Simulation summary

hexagonal La2O3 (space group P-3m1), N on O's site next to N on O's site, charge +1, spin 1/2, on the O site with 6 La at a mean 2.73 Å and the O site with 4 La at a mean 2.39 Å, about Cs symmetry, nucleus: N with 1 N at 1.36 Å and 3 La at 2.34 to 2.50 Å, part of the defect, 1.36 Å from the atom with the most spin
functional: r2SCAN on HSE06 geometries
remark: this charge is never the stable one
¹⁴N nuclear quadrupole coupling constant: -4.01 MHz
atomic spin population (Voronoi partitioning): 0.382 electrons

aluminum nitride (AlN), Li_Al-Li_Al complex, charge -1, spin 1/2, about C1 symmetry, nucleus: N with 1 N at 1.40 Å, 2 Al at 1.93 to 1.94 Å and 1 Li at 2.03 Å, 1.4 Å from the atom with the most spin
functional: r2SCAN on HSE06 geometries
remark: the ground state is unsure; the sign means little, as η is near 1
¹⁴N nuclear quadrupole coupling constant: -4.23 MHz

tetragonal hafnium silicate (HfSiO4) (space group I41/amd, no. 141), P_Si-N_O complex, charge -1, spin 1/2, about C1 symmetry, nucleus: N with 1 P at 1.56 Å and 2 Hf at 2.10 to 2.20 Å, part of the defect, 4.35 Å from the atom with the most spin
functional: r2SCAN on HSE06 geometries
remark: this charge is never the stable one
¹⁴N nuclear quadrupole coupling constant: 1.53 MHz
atomic spin population (Voronoi partitioning): 0.001 electrons

wurtzite GaN (space group P63mc), Cd on Ga's site, charge 0, spin 1/2, about Cs symmetry, nucleus: N with 3 Ga at 1.90 to 1.92 Å and 1 Cd at 2.14 Å, 3.56 Å from the atom with the most spin, mean of 2 alike
functional: r2SCAN on HSE06 geometries
¹⁴N nuclear quadrupole coupling constant: -0.87 MHz
atomic spin population (Voronoi partitioning): 0.055 electrons

β-Si3N4 (space group P63/m), O on N's site next to Si on N's site, charge -1, spin 1/2, on the N site with 3 Si at a mean 1.74 Å and the N site with 3 Si at a mean 1.74 Å, about C1 symmetry, nucleus: N with 3 Si at 1.72 to 1.78 Å, 1.78 Å from the atom with the most spin
functional: r2SCAN on HSE06 geometries
¹⁴N nuclear quadrupole coupling constant: -2.18 MHz
atomic spin population (Voronoi partitioning): 0.039 electrons